Computed values

Nb5AuSb2 (P-4m2) by PBEsol → ρ 10.34 g cm⁻³, total density of states (TDOS) at EF 0.61 per eV per atom
IrAuBe2 (Fm-3m) by PBE → ρ 14.36 g cm⁻³, decomposition energy (negative if stable) 51 meV/atom, cohesive energy Ec 4.78 eV per atom, total density of states (TDOS) at EF 0.31 per eV per atom